First-principles data

crystal	symmetry	method	near-Fermi-level density of states (DOS, window half-width ≈ 0.2 eV) [states/eV per atom]	spin polarization P close to the Fermi level [%]	G_VRH [GPa]	polycrystalline Young's modulus (Hill) [GPa]	C11 [GPa]	C12 [GPa]
CaAu3Ni2	P6/mmm, No. 191	GGA-PBEsol	0.614	-17.48	53.40	141.1	190.0	97.46